First-principles data

tetragonal CdY$_4$La (P4/mmm); HSE06; density of states within about 0.2 eV of the Fermi energy: 1.146 states/eV per atom; G$_H$: 24.38 GPa; E$_{Hill}$: 60.55 GPa; C$_{11}$: 73.98 GPa; C$_{12}$: 15.21 GPa; C$_{13}$: 30.79 GPa
orthorhombic GaIr$_3$ (Cmmm); r²SCAN; density of states within about 0.2 eV of the Fermi energy: 0.662 states/eV per atom; average v$_F$: 5.264 10⁵ m/s; ħω_p (directional average): 6.825 eV; direction-averaged ρλ: 7.379 10⁻¹⁶ Ω m²
tetragonal Al$_4$Ga$_3$Sr$_2$Si (P$\bar{4}$m2); LDA (VWN); density of states within about 0.2 eV of the Fermi energy: 0.248 states/eV per atom
Ta2MoSe4Te2 (P3m1); LDA; density of states within about 0.2 eV of the Fermi energy: 0.689 states/eV per atom
tetragonal SnZnAg$_2$ (I$\bar{4}$m2); HSE03; density of states within about 0.2 eV of the Fermi energy: 0.305 states/eV per atom; average v$_F$: 11.32 10⁵ m/s
orthorhombic Al$_2$NiIr$_2$Zr$_3$Mg (Amm2); GGA-PBEsol; density of states within about 0.2 eV of the Fermi energy: 0.643 states/eV per atom; G$_H$: 62.79 GPa; E$_{Hill}$: 165.3 GPa; ν$_H$: 0.317; v$_L$ (polycrystal): 5.193 km/s; transverse sound velocity v$_t$ of the polycrystalline aggregate: 2.691 km/s
orthorhombic IrCrTe (Cmcm); GGA-PBEsol; density of states within about 0.2 eV of the Fermi energy: 0.403 states/eV per atom
Zn2PtAg (P4/mmm); GGA-PBEsol; density of states within about 0.2 eV of the Fermi energy: 0.218 states/eV per atom; G$_H$: 50.08 GPa; E$_{Hill}$: 134.6 GPa; C$_{11}$: 250.0 GPa; C$_{12}$: 79.27 GPa; C$_{13}$: 121.7 GPa
trigonal ZrY$_2$N$_3$ (P$\bar{3}$m1); LDA; density of states within about 0.2 eV of the Fermi energy: 0.187 states/eV per atom
Ta5Rh (C2/m); MS1; density of states within about 0.2 eV of the Fermi energy: 0.557 states/eV per atom
L12 TiAl3 (Pm-3m); r2SCAN+SOC; density of states within about 0.2 eV of the Fermi energy: 0.556 states/eV per atom; average v$_F$: 5.267 10⁵ m/s
ScHf2N2 (Immm); HSE06; density of states within about 0.2 eV of the Fermi energy: 0.373 states/eV per atom